Relaxed structures from a DFT study of interstitial Zn at the Al core of the 30° Shockley partial in AlSb (F-43m)

They can include metastable forms and reference structures, such as a clean host or a free molecule. Learned potentials proposed many of the starting structures, and made any amorphous part.

The defect in the perfect supercell (Al288Sb288Zn), relaxed in r2SCAN:
577
Lattice="22.7057 -21.4071 0 22.7057 21.4071 0 0 0 17.4789" pbc="T T T"
Sb 22.705 -18.732 -0.001
Al 25.228 -17.841 -0.001
Sb 17.661 -15.16 -0.001
Sb 25.226 -15.166 -0.001
Al 20.184 -14.27 -0.001
Al 27.748 -14.276 -0.001
Sb 12.615 -11.594 -0.001
Sb 20.182 -11.595 -0.001
Sb 27.744 -11.602 0
Al 15.137 -10.703 -0.001
Al 22.705 -10.704 -0.001
Al 30.265 -10.711 0
Sb 15.137 -8.027 -0.001
Sb 22.703 -8.028 -0.001
Sb 30.239 -8.038 0.003
Al 10.092 -7.135 -0.001
Al 17.659 -7.136 -0.001
Al 25.225 -7.136 0
Al 32.769 -7.143 0.004
Sb 10.092 -4.459 -0.001
Sb 17.659 -4.46 0
Sb 25.225 -4.46 0.001
Sb 40.369 -4.453 0.01
Sb 32.764 -4.437 0.005
Al 5.047 -3.567 -0.001
Al 12.615 -3.567 -0.001
Al 20.182 -3.569 0
Al 27.747 -3.567 0.002
Al 35.317 -3.541 0.005
Sb 5.046 -0.892 -0.001
Sb 12.615 -0.892 -0.001
Sb 20.183 -0.893 -0.001
Sb 27.751 -0.892 0
Sb 35.318 -0.857 0.003
Sb 42.89 -0.89 0
Al 0.001 0 -0.001
Al 7.569 0 -0.001
Al 15.138 0 -0.001
Al 22.706 0 -0.001
Al 30.272 0.004 0.001
Al 37.846 0.011 0
Sb 7.568 2.675 -0.001
Sb 15.138 2.675 -0.001
Sb 22.706 2.676 -0.002
Sb 30.273 2.679 0
Sb 37.846 2.684 0
Al 10.091 3.566 -0.001
Al 25.229 3.568 -0.001
Al 32.796 3.572 0
Al 40.368 3.573 0
Sb 10.09 6.242 0
Sb 32.797 6.247 -0.001
Al 12.614 7.13 0.001
Al 27.752 7.137 -0.001
Al 35.32 7.137 -0.001
Sb 12.609 9.806 0.01
Al 30.275 10.705 -0.001
Sb 30.276 13.381 -0.002
Sb 25.23 16.948 -0.001
Al 20.188 17.841 0
Al 21.446 -17.838 2.185
Sb 21.444 -15.162 2.185
Sb 29.01 -15.167 2.185
Al 16.399 -14.27 2.185
Al 23.966 -14.272 2.185
Sb 16.398 -11.594 2.184
Sb 23.965 -11.596 2.185
Sb 31.526 -11.602 2.185
Al 11.354 -10.702 2.184
Al 18.921 -10.703 2.184
Al 26.487 -10.705 2.186
Sb 11.354 -8.027 2.183
Sb 18.92 -8.028 2.184
Sb 26.478 -8.029 2.189
Sb 34.04 -8.048 2.214
Al 13.876 -7.135 2.184
Al 21.442 -7.137 2.185
Al 28.996 -7.138 2.191
Al 36.59 -7.141 2.201
Sb 6.308 -4.459 2.183
Sb 13.876 -4.459 2.184
Sb 21.443 -4.461 2.184
Sb 29.001 -4.462 2.19
Sb 36.594 -4.435 2.215
Al 8.831 -3.567 2.184
Al 16.398 -3.568 2.184
Al 23.965 -3.568 2.185
Al 31.515 -3.553 2.203
Al 39.121 -3.552 2.2
Sb 1.262 -0.892 2.184
Sb 8.831 -0.892 2.184
Sb 16.399 -0.892 2.184
Sb 23.967 -0.892 2.184
Sb 31.534 -0.881 2.19
Sb 39.107 -0.88 2.185
Al 3.784 -0.001 2.184
Al 11.353 0 2.184
Al 18.922 -0.001 2.183
Al 26.489 0 2.185
Al 34.055 0.016 2.19
Al 41.631 0.005 2.185
Sb 3.783 2.675 2.184
Sb 11.353 2.675 2.184
Sb 18.923 2.674 2.182
Sb 26.49 2.676 2.184
Sb 34.056 2.688 2.189
Sb 41.629 2.68 2.185
Al 6.306 3.565 2.184
Al 13.877 3.566 2.184
Al 21.445 3.567 2.183
Al 29.012 3.57 2.185
Al 36.582 3.571 2.186
Sb 13.877 6.241 2.185
Sb 21.446 6.243 2.182
Sb 29.013 6.245 2.183
Sb 36.581 6.247 2.185
Al 8.827 7.13 2.185
Al 16.401 7.133 2.182
Al 23.968 7.136 2.183
Al 31.536 7.138 2.184
Sb 16.4 9.809 2.182
Sb 23.969 9.811 2.181
Sb 31.536 9.813 2.183
Al 11.344 10.683 2.2
Al 18.923 10.703 2.18
Al 26.491 10.704 2.183
Sb 18.925 13.379 2.181
Sb 26.492 13.38 2.182
Al 21.448 14.271 2.182
Al 29.015 14.272 2.183
Sb 21.447 16.947 2.185
Al 23.97 17.839 2.184
Sb 22.706 -18.731 4.37
Al 25.229 -17.84 4.37
Sb 17.659 -15.162 4.37
Sb 25.228 -15.164 4.37
Al 20.182 -14.271 4.37
Al 27.75 -14.272 4.37
Sb 12.614 -11.594 4.369
Sb 20.181 -11.596 4.37
Sb 27.748 -11.597 4.371
Al 15.137 -10.703 4.369
Al 22.704 -10.704 4.37
Al 30.271 -10.705 4.372
Sb 15.137 -8.027 4.369
Sb 22.7 -8.029 4.371
Sb 30.262 -8.028 4.373
Al 10.093 -7.135 4.368
Al 17.659 -7.136 4.369
Al 25.22 -7.136 4.374
Al 32.781 -7.137 4.394
Sb 10.092 -4.459 4.369
Sb 17.659 -4.46 4.369
Sb 25.223 -4.46 4.372
Sb 32.795 -4.459 4.373
Sb 40.374 -4.463 4.378
Al 5.047 -3.567 4.369
Al 12.615 -3.568 4.369
Al 20.182 -3.57 4.369
Al 27.744 -3.567 4.375
Al 35.315 -3.552 4.394
Sb 5.046 -0.892 4.369
Sb 12.615 -0.892 4.369
Sb 20.184 -0.895 4.367
Sb 27.75 -0.891 4.371
Sb 35.316 -0.879 4.373
Sb 42.89 -0.892 4.37
Al 0.001 0 4.37
Al 7.569 0 4.369
Al 15.138 -0.001 4.369
Al 22.706 -0.001 4.369
Al 30.271 0.006 4.375
Al 37.843 0.004 4.372
Sb 7.569 2.675 4.369
Sb 15.138 2.674 4.369
Sb 22.707 2.675 4.367
Sb 30.272 2.681 4.371
Sb 37.842 2.679 4.371
Al 10.092 3.567 4.37
Al 17.662 3.565 4.367
Al 25.229 3.568 4.368
Al 32.794 3.575 4.373
Al 40.366 3.569 4.37
Sb 10.092 6.243 4.37
Sb 17.663 6.24 4.366
Sb 25.23 6.243 4.367
Sb 32.796 6.25 4.371
Al 12.617 7.13 4.372
Al 20.185 7.135 4.366
Al 27.752 7.137 4.368
Al 35.32 7.138 4.37
Sb 12.62 9.805 4.378
Sb 20.185 9.811 4.365
Sb 27.753 9.812 4.367
Al 15.144 10.695 4.372
Al 22.708 10.703 4.366
Al 30.276 10.705 4.368
Sb 15.154 13.368 4.383
Sb 22.711 13.379 4.365
Sb 30.277 13.381 4.367
Al 17.671 14.268 4.371
Al 25.233 14.272 4.367
Sb 25.231 16.948 4.369
Al 20.189 17.839 4.372
Al 36.586 -7.138 6.547
Sb 18.924 2.67 6.55
Sb 21.448 6.241 6.55
Sb 23.971 9.81 6.55
Sb 26.497 13.38 6.549
Al 21.444 -17.839 6.554
Sb 21.444 -15.164 6.554
Sb 29.013 -15.163 6.554
Al 16.398 -14.271 6.555
Al 23.966 -14.272 6.554
Sb 16.398 -11.595 6.554
Sb 23.965 -11.596 6.555
Sb 31.536 -11.595 6.555
Al 11.353 -10.702 6.554
Al 18.92 -10.704 6.555
Al 26.488 -10.704 6.556
Sb 11.353 -8.027 6.554
Sb 18.918 -8.028 6.555
Sb 26.484 -8.028 6.557
Sb 34.062 -8.028 6.563
Al 13.875 -7.135 6.554
Al 21.44 -7.136 6.556
Al 29.006 -7.135 6.559
Sb 6.309 -4.459 6.553
Sb 13.875 -4.46 6.554
Sb 21.441 -4.461 6.555
Sb 29.01 -4.459 6.557
Sb 36.583 -4.462 6.563
Al 8.831 -3.567 6.554
Al 16.398 -3.569 6.554
Al 23.963 -3.567 6.556
Al 31.533 -3.566 6.558
Al 39.106 -3.568 6.559
Sb 1.263 -0.891 6.554
Sb 8.831 -0.892 6.554
Sb 16.399 -0.893 6.554
Sb 23.966 -0.892 6.554
Sb 31.534 -0.89 6.557
Sb 39.104 -0.892 6.555
Al 3.785 0.001 6.554
Al 11.354 0 6.554
Al 18.922 -0.004 6.552
Al 26.488 0.001 6.555
Al 34.055 0.006 6.56
Al 41.627 0 6.555
Sb 3.785 2.676 6.554
Sb 11.354 2.675 6.554
Sb 26.489 2.677 6.554
Sb 34.057 2.681 6.557
Sb 41.627 2.676 6.555
Al 6.308 3.568 6.554
Al 13.877 3.565 6.555
Al 21.446 3.566 6.552
Al 29.011 3.571 6.556
Al 36.581 3.57 6.556
Sb 13.878 6.24 6.557
Sb 29.012 6.246 6.554
Sb 36.581 6.245 6.555
Al 8.831 7.136 6.555
Al 16.403 7.127 6.552
Al 23.969 7.135 6.551
Al 31.534 7.14 6.555
Sb 16.405 9.802 6.552
Sb 31.535 9.815 6.554
Al 11.354 10.702 6.558
Al 18.926 10.701 6.551
Al 26.493 10.704 6.551
Sb 18.934 13.377 6.551
Al 21.454 14.271 6.552
Al 29.018 14.273 6.551
Sb 21.449 16.947 6.556
Al 23.971 17.84 6.555
Sb 22.706 -18.731 8.739
Al 25.229 -17.839 8.739
Sb 17.659 -15.164 8.739
Sb 25.229 -15.164 8.739
Al 20.182 -14.272 8.739
Al 27.752 -14.272 8.739
Sb 12.614 -11.594 8.739
Sb 20.182 -11.596 8.739
Sb 27.751 -11.596 8.74
Al 15.136 -10.703 8.739
Al 22.704 -10.704 8.74
Al 30.274 -10.703 8.74
Sb 15.135 -8.027 8.739
Sb 22.702 -8.028 8.74
Sb 30.274 -8.027 8.741
Al 10.092 -7.135 8.739
Al 17.657 -7.136 8.739
Al 25.224 -7.136 8.741
Al 32.798 -7.135 8.746
Sb 10.092 -4.459 8.739
Sb 17.658 -4.46 8.739
Sb 25.226 -4.46 8.74
Sb 32.796 -4.459 8.742
Sb 40.367 -4.461 8.742
Al 5.049 -3.566 8.738
Al 12.614 -3.568 8.739
Al 20.18 -3.568 8.739
Al 27.748 -3.567 8.74
Al 35.319 -3.569 8.746
Sb 5.047 -0.891 8.739
Sb 12.615 -0.892 8.739
Sb 20.183 -0.893 8.739
Sb 27.749 -0.891 8.74
Sb 35.319 -0.892 8.741
Sb 42.889 -0.893 8.739
Al 0 0 8.739
Al 7.57 0.001 8.739
Al 15.138 -0.002 8.739
Al 22.705 0 8.739
Al 30.272 0.002 8.74
Al 37.842 0 8.741
Sb 7.57 2.676 8.739
Sb 15.139 2.673 8.739
Sb 22.705 2.676 8.738
Sb 30.273 2.678 8.739
Sb 37.842 2.676 8.74
Al 10.092 3.568 8.739
Al 17.664 3.557 8.735
Al 25.228 3.569 8.739
Al 32.795 3.572 8.741
Al 40.365 3.568 8.74
Sb 10.093 6.244 8.739
Sb 17.669 6.229 8.731
Sb 25.229 6.244 8.738
Sb 32.796 6.247 8.74
Al 12.616 7.135 8.74
Al 20.188 7.131 8.735
Al 27.751 7.138 8.738
Al 35.319 7.137 8.74
Sb 12.617 9.811 8.742
Sb 20.191 9.806 8.733
Sb 27.752 9.813 8.738
Al 15.142 10.698 8.732
Al 22.712 10.702 8.735
Al 30.274 10.706 8.738
Sb 15.146 13.374 8.715
Sb 22.723 13.377 8.73
Sb 30.276 13.381 8.738
Al 17.668 14.269 8.732
Al 25.241 14.272 8.734
Sb 25.233 16.948 8.739
Al 20.184 17.838 8.74
Al 21.444 -17.84 10.924
Sb 21.444 -15.164 10.924
Sb 29.014 -15.163 10.924
Al 16.398 -14.271 10.924
Al 23.967 -14.272 10.924
Sb 16.398 -11.596 10.924
Sb 23.967 -11.596 10.924
Sb 31.538 -11.595 10.925
Al 11.353 -10.702 10.924
Al 18.92 -10.704 10.924
Al 26.489 -10.704 10.924
Sb 11.353 -8.027 10.924
Sb 18.918 -8.028 10.924
Sb 26.487 -8.028 10.924
Sb 34.066 -8.025 10.926
Al 13.875 -7.135 10.924
Al 21.44 -7.136 10.924
Al 29.01 -7.136 10.925
Al 36.595 -7.145 10.892
Sb 6.309 -4.459 10.924
Sb 13.875 -4.46 10.924
Sb 21.442 -4.461 10.924
Sb 29.009 -4.46 10.925
Sb 36.582 -4.467 10.927
Al 8.831 -3.567 10.924
Al 16.398 -3.568 10.924
Al 23.963 -3.567 10.924
Al 31.53 -3.564 10.923
Al 39.104 -3.57 10.928
Sb 1.263 -0.891 10.923
Sb 8.831 -0.892 10.924
Sb 16.399 -0.893 10.924
Sb 23.966 -0.892 10.924
Sb 31.534 -0.889 10.924
Sb 39.104 -0.894 10.925
Al 3.785 0.001 10.923
Al 11.353 0 10.924
Al 18.922 -0.002 10.924
Al 26.488 0.001 10.925
Al 34.057 0.003 10.925
Al 41.627 -0.001 10.924
Sb 3.785 2.677 10.924
Sb 11.353 2.675 10.924
Sb 18.923 2.673 10.924
Sb 26.489 2.677 10.924
Sb 34.057 2.679 10.924
Sb 41.627 2.675 10.924
Al 6.308 3.568 10.924
Al 13.877 3.566 10.924
Al 21.445 3.567 10.923
Al 29.011 3.571 10.923
Al 36.581 3.568 10.925
Sb 13.879 6.241 10.923
Sb 21.446 6.243 10.923
Sb 29.012 6.246 10.923
Sb 36.581 6.244 10.924
Al 8.831 7.136 10.924
Al 16.407 7.117 10.912
Al 23.968 7.136 10.923
Al 31.534 7.14 10.923
Sb 16.414 9.786 10.902
Sb 23.969 9.811 10.923
Sb 31.535 9.815 10.923
Al 11.355 10.705 10.928
Al 18.929 10.699 10.915
Al 26.491 10.705 10.923
Sb 18.951 13.375 10.902
Sb 26.494 13.38 10.923
Al 21.465 14.27 10.911
Al 29.015 14.273 10.923
Sb 21.449 16.947 10.923
Al 23.97 17.84 10.923
Sb 15.2 13.334 13.005
Sb 22.706 -18.731 13.108
Al 25.229 -17.839 13.108
Sb 17.659 -15.164 13.108
Sb 25.229 -15.163 13.108
Al 20.182 -14.272 13.108
Al 27.752 -14.271 13.109
Sb 12.614 -11.594 13.108
Sb 20.181 -11.596 13.108
Sb 27.752 -11.595 13.109
Al 15.137 -10.703 13.108
Al 22.704 -10.704 13.108
Al 30.275 -10.703 13.109
Sb 15.136 -8.027 13.108
Sb 22.701 -8.029 13.107
Sb 30.272 -8.027 13.11
Al 10.092 -7.135 13.109
Al 17.659 -7.136 13.109
Al 25.222 -7.136 13.107
Al 32.791 -7.124 13.1
Sb 10.092 -4.459 13.108
Sb 17.659 -4.46 13.109
Sb 25.223 -4.46 13.108
Sb 32.786 -4.452 13.113
Sb 40.369 -4.468 13.108
Al 5.047 -3.567 13.108
Al 12.615 -3.567 13.109
Al 20.182 -3.569 13.109
Al 27.744 -3.567 13.107
Al 35.307 -3.565 13.1
Sb 5.047 -0.891 13.108
Sb 12.615 -0.892 13.109
Sb 20.183 -0.893 13.109
Sb 27.75 -0.891 13.109
Sb 35.318 -0.889 13.11
Sb 42.889 -0.893 13.109
Al 0 0 13.108
Al 7.569 0 13.108
Al 15.137 0 13.109
Al 22.705 0 13.109
Al 30.271 0.006 13.107
Al 37.843 -0.001 13.109
Sb 7.569 2.676 13.108
Sb 15.138 2.675 13.109
Sb 22.706 2.676 13.108
Sb 30.273 2.681 13.107
Sb 37.842 2.675 13.11
Al 10.092 3.568 13.108
Al 17.662 3.565 13.108
Al 25.228 3.568 13.109
Al 32.795 3.574 13.107
Al 40.365 3.568 13.109
Sb 10.093 6.244 13.109
Sb 17.662 6.24 13.106
Sb 25.229 6.244 13.108
Sb 32.796 6.249 13.107
Al 12.617 7.136 13.108
Al 20.184 7.136 13.107
Al 27.751 7.137 13.108
Al 35.32 7.138 13.108
Sb 12.623 9.811 13.109
Sb 20.183 9.812 13.107
Sb 27.752 9.813 13.108
Al 15.156 10.681 13.078
Al 22.707 10.704 13.107
Al 30.275 10.705 13.108
Sb 22.71 13.38 13.106
Sb 30.276 13.381 13.108
Al 17.687 14.262 13.077
Al 25.232 14.272 13.108
Sb 25.23 16.948 13.108
Al 20.184 17.837 13.107
Zn 36.702 -7.22 15.089
Al 21.445 -17.839 15.293
Sb 21.444 -15.164 15.293
Sb 29.012 -15.165 15.293
Al 16.399 -14.27 15.293
Al 23.966 -14.272 15.293
Sb 16.398 -11.595 15.293
Sb 23.965 -11.597 15.293
Sb 31.535 -11.596 15.295
Al 11.353 -10.702 15.293
Al 18.921 -10.703 15.293
Al 26.487 -10.705 15.293
Sb 11.354 -8.027 15.293
Sb 18.92 -8.028 15.293
Sb 26.481 -8.029 15.291
Sb 34.072 -8.041 15.266
Al 13.876 -7.135 15.293
Al 21.442 -7.136 15.293
Al 29.001 -7.138 15.291
Sb 6.308 -4.459 15.293
Sb 13.876 -4.459 15.293
Sb 21.443 -4.461 15.294
Sb 29.001 -4.462 15.293
Sb 36.598 -4.467 15.266
Al 8.831 -3.567 15.293
Al 16.398 -3.568 15.294
Al 23.965 -3.568 15.294
Al 31.514 -3.552 15.289
Al 39.121 -3.566 15.298
Sb 1.262 -0.892 15.293
Sb 8.831 -0.892 15.293
Sb 16.399 -0.892 15.293
Sb 23.967 -0.892 15.294
Sb 31.534 -0.88 15.293
Sb 39.104 -0.89 15.295
Al 3.785 0 15.293
Al 11.353 0 15.293
Al 18.922 -0.001 15.294
Al 26.489 0.001 15.294
Al 34.057 0.012 15.292
Al 41.628 0.001 15.293
Sb 3.784 2.675 15.293
Sb 11.353 2.676 15.293
Sb 18.923 2.674 15.293
Sb 26.49 2.676 15.293
Sb 34.056 2.685 15.291
Sb 41.627 2.677 15.294
Al 6.307 3.567 15.293
Al 13.876 3.568 15.294
Al 21.445 3.568 15.293
Al 29.012 3.57 15.293
Al 36.581 3.571 15.293
Sb 13.877 6.243 15.293
Sb 21.445 6.244 15.292
Sb 29.013 6.246 15.293
Sb 36.581 6.246 15.293
Al 8.829 7.134 15.294
Al 16.4 7.135 15.29
Al 23.968 7.136 15.292
Al 31.535 7.138 15.293
Sb 16.397 9.811 15.285
Sb 23.968 9.812 15.291
Sb 31.536 9.814 15.293
Al 11.357 10.687 15.299
Al 18.92 10.705 15.292
Al 26.491 10.704 15.292
Sb 18.922 13.382 15.284
Sb 26.492 13.38 15.292
Al 21.446 14.271 15.29
Al 29.015 14.273 15.293
Sb 21.445 16.947 15.293
Al 23.968 17.839 15.293
Al 35.473 -6.353 17.209
Sb 15.157 13.366 17.448
Al 17.661 3.567 17.477
Sb 17.661 6.242 17.475
Sb 25.229 6.244 17.477
Al 20.184 7.136 17.476
Sb 20.184 9.811 17.474
Sb 27.752 9.813 17.477
Al 15.132 10.687 17.475
Al 22.707 10.704 17.476
Sb 22.708 13.38 17.475
Al 17.674 14.282 17.474
Al 25.23 14.272 17.476
